Simulation summary

Calculations on Sc₃ZrCu₂ in P4/mmm with HSE06 hybrid DFT yield a N(E) within ~0.2 eV of EF of 0.755 states/eV per atom, a Voigt–Reuss–Hill shear modulus of 40.06 GPa, a Young's modulus (Voigt–Reuss–Hill average) of 103.2 GPa, a C11 of 135.0 GPa, a C12 of 54.25 GPa and a C13 of 56.82 GPa.
Calculations on BaMgSe₂ in Pmmn with DFT (PBEsol) yield an average ε∞ of 5.885 and a mean long-wavelength refractive index of 2.426.
Calculations on lithium hexafluorotitanate in P-31m with optB86b-vdW yield a mh* (harmonic average over directions) of 2.176 mₑ.
Measurements on In0.5Al0.5N (alloy, wurtzite, P63mc) find an optical gap of 2.56 eV (film, sputtered on sapphire, degenerate n-type 10^20-10^21 cm-3, Burstein-Moss shifted). Calculations on ordered In₀.₅Al₀.₅N in P3m1 (under biaxial strain of +1% in the (11-20) plane) with evGW0@r²SCAN yield a theoretical band gap of 1.98 eV.